Simulation summary

Q: What does r²SCAN give for a near-interface oxygen interstitial in a-Al2O3/bixbyite-In2O3(001) (0.0 Å into the amorphous Al2O3 from interface 2, bonded to 2 Al + 1 O at charge +2, bonded to 4 In at charge -2) (remark: one site in one model; a metastable level in HSE06; the glass itself may hold the carrier; the defect moves or rebonds away from this site; its depth differs with its charge; the same calculation in HSE06 missed its lab check)?
A: The -1/-2 transition level above the VBM of bixbyite In2O3 is 1.47 eV.